According to r2SCAN, IrAcRa2O6 (C2/m) has an on-site magnetic moment m_Ir of 0.88 μ_B. At the r²SCAN+U level, FrFePO4·6H2O (Imm2) shows an on-site magnetic moment m_Fe of 3.51 μ_B. At the r2SCAN level, MgMoNi14 (P4/mmm) shows an on-site magnetic moment m_Mo of -0.04 μ_B. At the r2SCAN level, PdNi8Ca3 (R-3m) shows an on-site magnetic moment m_Pd of 0.03 μ_B. According to r2SCAN, Fr2AmF8 (I4/mmm) has an on-site magnetic moment m_Am of 3.21 μ_B and an on-site magnetic moment m_F of -0.07 μ_B. According to r2SCAN, RhCoMnTi (F-43m) has an on-site magnetic moment m_Ti of -0.39 μ_B, an on-site magnetic moment m_Mn of 3.73 μ_B, an on-site magnetic moment m_Co of 1.49 μ_B and an on-site magnetic moment m_Rh of 0.49 μ_B. At the r2SCAN level, Cu2Pt3Fe3 (Immm) shows an on-site magnetic moment m_Cu of 0.04 μ_B. At the r2SCAN level, Pd12Ni5Co (Cmmm) shows an on-site magnetic moment m_Co of 2.34 μ_B. At the r2SCAN level, GaMnCoSe4 (P4_122) shows an on-site magnetic moment m_Co of 0.64 μ_B, an on-site magnetic moment m_Mn of 4.19 μ_B and an on-site magnetic moment m_Ga of 0.05 μ_B. According to r2SCAN, ZrMn2S4 (P4_122) has an on-site magnetic moment m_Zr of -0.04 μ_B. According to r²SCAN+U, MgAl2VO6 (P1) has an on-site magnetic moment m_V of 0.78 μ_B. At the r2SCAN level, TiMn12 (P-4m2) shows an on-site magnetic moment m_Ti of 1.22 μ_B. At the r2SCAN level, Ni6FeSb (P-6m2) shows an on-site magnetic moment m_Fe of 3.29 μ_B. At the r²SCAN+rVV10 level, ULa3Rb3Te8 (R-3m) shows an on-site magnetic moment m_U of 2.16 μ_B. According to r²SCAN+U, MnCr2VO6 (P1) has an on-site magnetic moment m_Mn of 3.98 μ_B and an on-site magnetic moment m_V of 0.88 μ_B. At the r²SCAN+U level, CrZrVO6 (P42nm) shows an on-site magnetic moment m_Cr of 2.33 μ_B and an on-site magnetic moment m_V of 0.19 μ_B.